Within PBE+rVV10L, the Re<sub>Mo</sub> defect in WMoGeSi<sub>3</sub> (#99) (1 in 4) (remark: doubtful: it includes the strain energy of another functional's geometry) is found to have an energy of substitution of 0.61 eV.
Sn<sub>3</sub>Si<sub>4</sub>Ge<sub>7</sub> (#160) was studied in DFT-PBE, where its ΔE<sub>f</sub> equals 0.09 eV atom⁻¹.